Computed values

Task: estimate the HSE06+D3 result for GeSe2 in #142.
Answer: computed least direct gap 2.31 eV, computed band gap with spin-orbit coupling 2.17 eV, density 4.93 g/cm³ and energy above competing phases 6 meV/atom
In experiments on GeSe2 (P21/c), the band gap is 2.5 eV (crystalline). In experiments on GeSe2 (amorphous), the optical gap is 2.2 eV (optical absorption) and the density is 4.16 g/cm³ (293 K).

Task: estimate the AMSET in r²SCAN with spin-orbit coupling result for ordered In1.5Ga0.5O3 in #146 (temperature: 300, carriers: electrons, doping: 19).
Answer: mobility of electrons at 300 K by AMSET 392 cm²/(V s), Seebeck coefficient with 10¹⁹ electrons per cm³ at 300 K by AMSET -96 μV/K and peak power factor with electrons at 300 K by AMSET 3.6 μW/(cm K²)

Task: estimate the r²SCAN+rVV10 result for Rb6PdGe4Cl24 in #8.
Answer: volume 28.5 Å³/atom

Task: estimate the r²SCANh result for CdGa24P24S in #160 (NSP calculation).
Answer: formation energy -0.55 eV/atom

Task: estimate the r²SCAN+rVV10 result for ordered RbBaSb0.5P0.5 in #35.
Answer: shear modulus 6 GPa and Young's modulus 15 GPa

Q: What does r²SCAN with the gap of HSE06, with independent particles give for ordered CaDyTiTa0.5Nb0.5O4N2 in #1?
A: The film's extinction coefficient k at 193 nm is 1.16 and the film's refractive index n at 193 nm is 2.27.

Task: estimate the r²SCAN, at 300 K with vibrations result for Ti3O3N2 in #63.
Answer: volume at 300 K with vibrations by r2SCAN 11.54 Å³ per atom

Task: estimate the r²SCAN with the coupling to phonons result for CaZr2MoIn2 intermetallic in #123 (spin-orbit: if heavy).
Answer: Sommerfeld coefficient γ in r2SCAN, with any correction for spin-orbit coupling 12.16 mJ/(mol K²)

Q: What does r²SCAN give for the (110) surface plane of silver niobium oxide AgNbO3 in #12?
A: The surface energy is 0.53 J/m2.

Q: What does r²SCAN give for the zirconium tungsten rhenium nitride ZrWRe2N6 in #63?
A: The formation energy is -0.76 eV/atom.

Q: What does r²SCANh give for the yttrium titanium tantalum oxide YTiTaO6 in #8?
A: The computed least direct gap is 5.04 eV, the computed band gap with spin-orbit coupling is 5.03 eV, the density is 5.94 g/cm³ and the energy above competing phases is 23 meV/atom.

Q: What does r²SCAN+rVV10 give for the rubidium strontium tin antimonide RbSr10SnSb9 in #9?
A: The bulk modulus is 34 GPa.

Task: estimate the r²SCAN+U result for CrVO3 in R3c.
Answer: bulk modulus 229 GPa

Task: estimate the the bands' velocities (r²SCAN, with PBEsol's spin-orbit correction) result for the tantalum boride TaB in #62 (spin-orbit: if heavy).
Answer: plasma energy in r2SCAN, with any correction for spin-orbit coupling 3.89 eV

Task: estimate the r²SCAN, from the optical spectrum result for the zirconium nitride Zr5N6 in #12.
Answer: plasma energy of the free electrons 4.51 eV

Task: estimate the r²SCAN, without spin-orbit coupling, over all directions result for InAl3O6 in Pna21.
Answer: mean electron effective mass 0.38 m_e